Simulation summary

PBE+U gives VSe2O6 (space group P21/c) a ΔH_f of -1.66 eV/atom.
MACE-MPA-0 (machine-learned potential) predicts that GePbCSn (space group P3m1, No. 156) has a ΔH_f of 0.63 eV/atom.
PBEsol gives InZnScC2 (space group P-4m2, No. 115) a ΔH_f of 0.54 eV/atom.
r²SCAN predicts that WMgCd2O6 (space group I4/m, No. 87) has a ΔH_f of -2.02 eV/atom.
r²SCAN predicts that Sc2Y3BN6 (space group P2/m, No. 10) has a ΔH_f of -1.26 eV/atom.
LDA gives VNaSeS (space group P-6m2, No. 187) a ΔH_f of -1.07 eV/atom.
PET-OMat-S+D3(BJ) (machine-learned potential) predicts that ordered Sn0.125Si0.875C (space group P3m1, No. 156) has a ΔH_f of -0.10 eV/atom.
SevenNet-l3i5 (machine-learned potential) gives TaNbO5 (space group Pm) a ΔH_f of -2.68 eV/atom.